DFT results

| Formula | Symmetry | Case | Functional | Remark | Result |
|---|---|---|---|---|---|
| EtOH adsorbed on bare Si(100), with buckled dimers (p(2×2)) | - | coverage 0.85 × 10¹⁴ cm⁻², molecular state | r2SCAN+rVV10 | - | length of the shortest adsorbate-to-surface O-Si bond 1.89 Å; largest change in C-O bond length on adsorption 0.056 Å; largest change in O-H bond length on adsorption 0.012 Å |
| zinc-blende GaP | - | Ti substituting for Ga (Ti_{Ga}), lowest formation energy configuration for each q | DD-r2SCAN | not checked against measurements | V_rel (q = 0) 6.2 Å³; (dE_f/dε_∥)_min over orientations, (001) biaxial strain, tension positive, q = 0 -52 meV/%; max. slope of formation energy vs. (001) biaxial tensile strain across orientational variants of the defect, charge 0 -17 meV/%; lowest slope of formation energy vs. tensile strain among defect orientations, uniaxial stress along [110], charge 0 -25 meV/%; dE_f/dε for uniaxial stress ∥ [110] (ε > 0 in tension, q = 0, max. over orientations) -8 meV/% |
| reconstructed, F-bearing fluorinated monoclinic ZrO2(-111) after substitution of F for O (2.3 O sites per nm², 2 F per site) | - | surface unit cell of 1.33 nm² | r2SCAN+rVV10 | a rebuilt layer, which a real surface needn't reach | initial mean Bader charge on lifted surface Zr with 3 bonds to added F 2.78 e; average Bader atomic charge after the modification, for lifted surface Zr bonded to 3 of the added F 2.88 e; mean length of the intact back bonds to F before the modification (lifted surface Zr bonded to 3 F of the added atoms) 2.151 Å; mean length of the intact back bonds to F after the modification (lifted surface Zr bonded to 3 F of the added atoms) 2.109 Å |
| Pd2Si | No. 189 | freestanding 0.55-nm-thick (0001)-oriented thin film, film of 3 atomic layers at 300 K, two Pd/Si surface layers, each 1.75 Å from the adjacent Pd/Si layer as cleaved, current flow parallel to [1-100] | PBEsol on rescaled r2SCAN geometries | not checked against measurements | width-normalised Sharvin conductance GSh/W 5.05 G₀/nm; G_ballistic/A 0.722 ×10¹⁵ S/m²; area-normalized ballistic conductance relative to bulk 2.09; σ/σ_bulk (same constant τ) 1.35 |
| H interstitial near the Si(110) interface with SiO2 | - | 0.1 Å on the Si side of interface 2, coordinated by 2 Si at charge +1 and by 1 Si at charge -1 | TASK | one site in one model; its depth differs with its charge; the same calculation in HSE06 missed its lab check | effective correlation energy U_eff at charge state 0 -0.38 eV |
| low-density a-InGaZnO4 (ρ = 4.75 g/cm³) | - | Ga atom (bonded to 4 O; 2.82 Å from the defect) at interstitial H (charge -1; as a hydroxyl; nearest metals Ga at 2.3 Å, Zn at 2.5 Å, Ga at 2.7 Å, Ga at 2.8 Å and Zn at 3.0 Å) | HSE06 on r2SCAN geometries | such values missed their lab check; a learned potential made the glass; it may ionize in a larger cell; metals trap two of the electrons, and in HSE06 such forms are almost never as stable as charge +1; includes a lasting rearrangement of the glass | ⁷¹Ga quadrupolar coupling constant C_Q -12.8 MHz |
| H-transfer step from adsorbed CH2CHCHCHO to the Rh(211) surface, CH2CHCHCHO* → CH2CHCHCO* + H* | - | - | optB88-vdW//rev-vdW-DF2 | not checked against measurements | reaction energy E_rxn, non-interacting separate adsorbates 0.22 eV |
| In-Ga-Zn oxide (amorphous, 3:1:2 metal atomic ratio) | - | In atom (bonded to 5 O; 3.68 Å from the defect) at an O vacancy holding two H (charge 0; as two H on metals; the missing O was bonded to 4 In; nearest metals In at 1.9 Å, In at 2.2 Å, In at 2.4 Å, In at 2.4 Å and Ga at 3.4 Å) | r²SCAN | such values missed their lab check, which had only other elements; a learned potential made the glass | ¹¹⁵In C_Q -85 MHz; electric field gradient asymmetry parameter 0.52 |
| gaseous NiH(tmeda)Cl | - | tmeda: tetramethylethylenediamine | ωB97M-V//ωB97X-D3(BJ) | a ground state's spin is unsure | relative energy of the singlet (triplet taken as zero) 5.5 kJ/mol |
| gaseous TaClBr3 | - | name: tribromochlorotantalum | ωB97M-V without VV10//ωB97X-D3(BJ) | - | magnitude of the dipole moment 0.12 D |
| Ti(C5H5)Cl3 (solid) | - | molecular crystal, space group P21/m, Z = 2 in the primitive cell | rev-vdW-DF2 | this method missed its lab check on differences between like compounds; melting and decomposition are ignored; this method overstates metal-organics' vapor pressures, on average over tenfold; a very soft mode may overstate the entropy and pressure; this functional's sublimation energies depend on the pseudopotentials | decimal logarithm of the saturated vapour pressure in Pa at 25 °C -0.5; decimal logarithm of the saturated vapour pressure in Pa at 50 °C 0.7; decimal logarithm of the saturated vapour pressure in Pa at 100 °C 2.5; decimal logarithm of the saturated vapour pressure in Pa at 150 °C 3.8; temperature at which the vapour pressure of the solid reaches 1 Torr 363 K |
| monoclinic (P21/c) ZrO2 with Nd on 6.25% of the cation sites and compensating vacancies on 1.56% of the O sites | - | clamped to the polar phase's (001) plane at +2% biaxial strain, in its own lowest orientation, one quasi-random Zr30Nd2O63 cell | r2SCAN+rVV10 | - | mass density 5.845 g cm⁻³; effective polar phonon frequency 336 cm-1 |
| H substituting for O at the 180° domain wall on (010) in ferroelectric orthorhombic (Pca2_1) HfO2 | - | tetragonal mode preserved across the wall, polar layers in registry, charge state +1, defect at (0.25, 0.25, 0.25) in the nonpolar parent cell, 4-fold coordinated O site, one defect per 53 Å² of wall, wall motion with O remaining inside its cation tetrahedron | r2SCAN on r2SCAN+rVV10 geometries | not checked against measurements | total barrier to moving the same area of domain wall with no defect present 0.282 eV |
| atomic H adsorbed on Ru(0001) precovered with 1.3 chd per nm² | - | 1.59 nm² cell, chd: 1,3-cyclohexadiene | r2SCAN+rVV10//rev-vdW-DF2 | the same calculation in rev-vdW-DF2 missed its lab check on clean surfaces; the search may have missed a lower arrangement of the layer | formation energy with H2(g) as the reference state -0.70 eV |
| 3C-SiC | - | O substituting for C (O_{C}), 3C polytype, charge +1, spin 1/2, about Td symmetry, nucleus: C with 4 Si at 1.88 to 1.89 Å, 3.5 Å from the atom with the most spin, mean of 12 alike | PBEsol on HSE06 geometries | the cell is far too small for this state | carbon-13 contact hyperfine coupling 1.68 MHz; b(¹³C) (where A∥ = a + 2b) -0.02 MHz; integrated spin magnetization in the atom's Voronoi volume 0.002 electrons |
| reaction Ti(N(CH3)2)4(g) + 2 SiH3N(CH3)2(g) → TiSi2(s) + 6 CH3NCH2(g) + 6 H2(g) | - | - | CCSD(T) with measured sublimation enthalpies and rev-vdW-DF2's formation energy of the solid | - | enthalpy change of the reaction at 298 K 6.44 eV |
| the transition state of the gas-phase ligand exchange Ir(EtCp)(chd) + Al(CH3)3 → Ir(CH3)(chd) + Al(EtCp)(CH3)2 | - | singlet path, step 2 of 2; chd: 1,3-cyclohexadiene | ωB97X-D3(BJ) | - | r(Al–C) for the bond made in the reaction 2.28 Å; Al–C Mayer BO (bond made in the reaction) 1.92 |
| Al adatom on Al-terminated L12 Al3Zr(110) | - | ideal surface with the energetically preferred termination | PBEsol | the same calculation in r2SCAN missed its lab check on pure metals' adatoms | Em (∥ [001]) 0.75 eV; activation energy Q for [001] diffusion, formation plus migration, at exact stoichiometry and 300 °C 1.22 eV; energy barrier for migration parallel to [001] from the lowest metastable minimum on the path 0.42 eV; Em (⊥ [001]) 0.36 eV; effective diffusion barrier across [001], formation energy plus migration barrier, stoichiometric crystal at 300 °C 0.84 eV |
| In-Ga-Zn oxide (amorphous, 3:2:1 metal atomic ratio) | - | O atom (bonded to 2 In and 2 Ga at 1.87 to 2.39 Å), non-defective cell, melt-quench realization 1 | HSE06 on r2SCAN geometries | such values missed their lab check; a learned potential made the glass | ¹⁷O quadrupolar coupling constant C_Q 2.56 MHz |
| In-Ga-Zn oxide (amorphous, 2:2:1 metal atomic ratio) | - | O atom (of a hydroxyl; neighbours Zn at 1.93 Å (which has 4 O), In at 2.13 Å (6 O), In at 2.29 Å (5 O); H at 1.044 Å; 1.04 Å from the defect) at interstitial H (charge -1; as a hydroxyl; nearest metals Zn at 2.3 Å, Ga at 2.4 Å, Ga at 2.4 Å, In at 2.8 Å and In at 2.9 Å) | LAK ΔSCF on r2SCAN geometries | a learned potential made the glass; it may ionize in a larger cell; metals trap two of the electrons, and in HSE06 such forms are almost never as stable as charge +1; without the cell's charged background, about 0.2 eV higher per unit of positive charge | O 1s BE shift vs. mean O BE of the defect-free film 0.13 eV |
| clean (110) surface of copper | - | etch step HF(g) → F (on 2 Cu) + H (on 3 Cu) (HF breaking its H-F bond), surface unit cell of 1.08 nm² | r2SCAN+rVV10 | - | transition-state Bader charge of the reacting F atom -0.71 e; transition-state Bader charge of the reacting H atom 0.21 e |
| gaseous SiMe2(NMe2)2 | - | name: bis(dimethylamino)dimethylsilane | binary-encounter-Bethe (BEB) theory on Hartree-Fock orbitals with an ωB97M-V threshold | not checked against measurements | maximum total ionisation cross section by electron impact 24.3 Å²; electron energy at the peak of the ionisation cross section 74 eV |
| β-Ga2O3 | No. 12 | defect pair of a vacant Ga site and N substituting for O (Va_{Ga}–N_{O}), charge -1, spin 1/2, on the Ga site with 4 O at a mean 1.84 Å and the O site with 3 Ga at a mean 1.87 Å, about C1 symmetry, nucleus: Ga with 6 O at 1.93 to 2.05 Å, 2.9 Å from the atom with the most spin | DD-PBE0 on HSE06 geometries | this charge is never the stable one | ⁶⁹Ga quadrupolar coupling constant CQ -7.29 MHz; integrated spin magnetization in the atom's Voronoi volume 0.004 electrons |
| polar orthorhombic (Pca21) Hf0.5Zr0.5O2 with S on 3.12% of the anion sites | - | fully relaxed Hf16Zr16O62S2 supercell, one special quasi-random structure | r²SCAN | not checked against measurements | isotropic aggregate bulk modulus, (KV + KR)/2 205 GPa; shear modulus (Voigt–Reuss–Hill average) 104 GPa |